Simulation summary

At the PBEsol level, CrRuTaZr [P4mm] shows a formation energy per atom of -0.24 eV per atom.

According to r2SCAN, cinnabar CdTe [P3₁21] (+1.2% biaxial strain in the (10-10) plane) has a strain energy of 1.772 meV/atom and an average in-plane stress (σ_xx + σ_yy)/2 (tensile > 0) of 0.853 GPa.

According to PBEsol, BaFPSr [P4/nmm] has a formation energy per atom of -1.99 eV per atom.

At the revPBE0 level, GeLi₂Te₄Zn [I-42m] shows a theoretical VBM–CBM gap of 1.94 eV.

According to MACE-MPA-0 (machine-learned potential), Cl₆Cu₂GePb [R-3] has a Voigt–Reuss–Hill shear modulus of 7.73 GPa, a Young's modulus (Voigt–Reuss–Hill average) of 21.41 GPa, a Poisson's ratio (Voigt–Reuss–Hill average) of 0.385, a v_L (polycrystal) of 3.311 km s⁻¹, a polycrystalline shear wave velocity of 1.431 km s⁻¹ and a θ_D from the mean sound velocity of 159.9 K.

At the r2SCAN level, Nb₃Se [Pm-3n] shows a minimum optical phonon frequency ω_min at the Γ point (imaginary modes negative) of 104.5 1/cm.

According to r2SCAN, Br₄ClILa₂ [Amm2] (at 4 GPa) has a V/N of 28.7 Å3/atom.

At the r2SCAN+D3(BJ) level, Br₂O₄Sr [Ccce] shows a formation energy per atom of -0.96 eV per atom.

According to r2SCAN, CuNa₂NbS₄ [I-42m] has a formation energy per atom of -1.05 eV per atom.

According to r2SCAN0, O₆PbSrTe [P312] has a theoretical lowest direct band-gap energy E_dir of 4.476 eV.

At the PBEsol level, CoFe₂Ni₂Pt [P4mm] (-2.4% biaxial strain in the (110) plane) shows a net magnetization of 1.42 μB/atom.

At the PBEsol level, CdIrSr₂ [Cm] (+2.25% biaxial strain in the (001) plane, other dimensions held) shows a density of electronic states g(E) within roughly 0.2 eV on either side of the Fermi level of 0.702 states/eV per atom, an avg. Fermi velocity v_F of 3.963 10⁵ m/s, a strain energy of 12.47 meV/atom and an average in-plane stress (σ_xx + σ_yy)/2 (tensile > 0) of 2.425 GPa.

According to PBEsol, hexagonal BOs has a density of electronic states g(E) within roughly 0.2 eV on either side of the Fermi level of 0.269 states/eV per atom, an avg. Fermi velocity v_F of 7.358 10⁵ m/s, a Drude plasma energy ħω_p averaged over directions of 6.545 eV, an intraband plasma frequency ω_p (E ∥ ab) of 7.116 eV, a ħω_p,c of 5.219 eV and a (ρλ)_avg over directions of 9.584 10⁻¹⁶ Ω m².

According to PBEsol, AuCa₂P [Fm-3m] has a formation energy per atom of -0.92 eV per atom.

At the EAM (force field) level, TaCu2 [I4/mmm] shows a minimum optical phonon frequency ω_min at the Γ point (imaginary modes negative) of 133.4 1/cm.

At the HISS level, Cd₂PbSTe₂ [P3m1] (on the lattice of Cd2HgSTe2) shows a theoretical VBM–CBM gap of 1.55 eV.

At the HSE06 level, GeN₈Y₆Zn [P-42m] shows a theoretical lowest direct band-gap energy E_dir of 1.480 eV.

At the HISS+SOC level, CdGa4P4Se [R3m] (+3.6% shear strain between [1-100] and [11-20]) shows a theoretical VBM–CBM gap of 2.25 eV.

At the MACE-MPA-0+D3(BJ) (machine-learned potential) level, Cd₂GeP₄Sn [I-4] shows a Voigt–Reuss–Hill shear modulus of 22.40 GPa, a Young's modulus (Voigt–Reuss–Hill average) of 61.08 GPa, a single-crystal elastic constant C11 of 98.25 GPa, a single-crystal elastic constant C12 of 68.98 GPa, a single-crystal elastic constant C13 of 64.08 GPa and a single-crystal elastic constant C33 of 84.55 GPa.

According to PBEsol, Pb₄S₃Se₂Sn [Imm2] (-3% biaxial strain in the (100) plane, other dimensions held) (remark: without LO-TO splitting) has a top zone-centre optical mode of 229 1/cm.

According to TM, B₃Mo [R-3m] has a V/N of 9.1 Å3/atom.

According to PBEsol, AlSiP [P3m1] has a formation energy per atom of -0.34 eV per atom.

At the SevenNet-l3i5 (machine-learned potential) level, Mg3MnO4 [Pm-3m] shows a highest Γ-point phonon frequency of the simulation cell of 698.3 1/cm.

At the PBEsol level, As₂Ba₄BrH [R-3m] (+3% biaxial strain in the (0001) plane) shows a minimum optical phonon frequency ω_min at the Γ point (imaginary modes negative) of 41.40 1/cm, an average electronic part of the relative permittivity of 7.255 and a directionally averaged long-wavelength refractive index of 2.693.